Calculated properties

r2SCAN predicts that tetragonal CoLaBN (space group P4/nmm, No. 129) has an average net Bader charge per La atom of 1.73 e, an average net Bader charge per Co atom of -0.17 e, an average net Bader charge per B atom of 0.41 e and an average net Bader charge per N atom of -1.98 e.

r2SCAN+U predicts that Sr2V3O9 (space group P21/c) has an average net Bader charge per Sr atom of 1.69 e, an average net Bader charge per V atom of 2.25 e and an average net Bader charge per O atom of -1.12 e.

r2SCAN predicts that monoclinic AcBa₂SbO₆ (space group C2/m, No. 12) has an average net Bader charge per Ba atom of 1.58 e, an average net Bader charge per Ac atom of 2.23 e, an average net Bader charge per Sb atom of 3.02 e and an average net Bader charge per O atom of -1.40 e.

r2SCAN predicts that YZrRh2 (space group P4/mmm) has an average net Bader charge per Y atom of 1.61 e, an average net Bader charge per Zr atom of 1.56 e and an average net Bader charge per Rh atom of -1.59 e.